Simulation summary

| Compound | Symmetry | Theory | Modulus of rigidity [GPa] | Young's modulus (Y) [GPa] | Poisson's ratio ν | Calculated density [g/cc] | Bulk modulus B [GPa] | Universal elastic anisotropy (AU) |
|---|---|---|---|---|---|---|---|---|
| Ca3Fe2N4 | Imm2 | DFT (r2SCAN) | 31.7 | 83.7 | 0.32 | 3.27 | 70.9 | 0.75 |